Computed values

Q: What does DFT (r2SCAN) give for tetragonal Ce₄UN₅ (I4/mmm, no. 139)?
A: The magnetic moment per atom is 0.06 μB per atom.